Computed values

formula & symmetry & system & functional & result \\
\hline
monoclinic BaNi2As2 & C2/m & (001) surface, 3.9 Å slab & DFT (PBE) & E_vac − EF 4.3 eV \\
tetragonal Sr2MgWO6 & - & (100) surface, 11.0 Å slab & DFT-LDA & electron affinity χ 3.9 eV \\
InGa2AlO6 & Cm & - & SevenNet-0 (machine-learned potential) & Hill shear modulus 57.26 GPa; VRH Young's modulus 151.8 GPa; ω_max(Γ) of the simulation cell 696.6 cm-1; ν (Hill average) 0.326; polycrystalline P-wave velocity 6.367 km s⁻¹; vt (polycrystal) 3.238 km s⁻¹ \\
rhombohedral CuZnSe2 & R3m & (11-20) surface, 7.8 Å slab & MACE-MPA-0 (machine-learned potential) & E_surf 0.3 J/m^2 \\